DFT results

crystal & space group & system & functional & remark & result \\
\hline
ScNbSi(100) surface & P4/nmm, #129 & 5.8 Å thick & DFT (r2SCAN) & - & mean nearest-neighbour (NN) spacing 2.693 angstrom; z_max − z_min of the slab's atomic positions 3.845 angstrom; shortest interatomic distance 2.645 angstrom \\
LiLuS2 & R-3m & As substituting for S, 1 in 14 & DFT (r2SCAN) & - & calculated largest E_g near the Fermi energy 1.271 eV; calculated energy of the lowest unoccupied state relative to the highest occupied state 0.240 eV \\
AgIn3(11-20) surface & P-6m2, #187 & 6.5 Å thick & hybrid DFT (HSE06) & doubtful: the cells may differ in a second way, such as a distortion that only some of them made, so their differences needn't come from the stated change & work function φ 4.03 eV \\
VRhSb & F-43m, #216 & - & hybrid DFT (HSE06) & - & calculated VBM–CBM gap 0.00 eV \\
1T-ZrTe2 & P-3m1 & Sn substituting for Zr, 1 in 9 & rVV10 & - & substitution energy 2.66 eV \\
Zr6CO2(10-10) surface & P-31m, #162 & 9.7 Å thick & hybrid DFT (HSE06) & - & mean density of states in a window of roughly ±0.2 eV centred on E_F 0.565 states/eV per atom \\
Ti5Al11 & P4mm & neutral Ti vacancy (site 4 of 5), 32-atom cell, Ti-rich & DFT (PBEsol) & - & E_f 1.98 eV \\
CuI2Br & P2_1/m, #11 & - & DFT-LDA & - & V/N 28.2 Å³ per atom \\